Computed values

crystal	symmetry	case	method	result
In<sub>5</sub>Sb<sub>4</sub>Bi	R3m	+1.6% (0001) biaxial strain	PET-OMat-S+D3(BJ) (machine-learned potential)	V/N 36.5 Å³ per atom
InCuO	Cmme	under 5 GPa pressure	DFT (PBEsol)	density of states within about 0.2 eV of the Fermi energy 0.133 states/eV per atom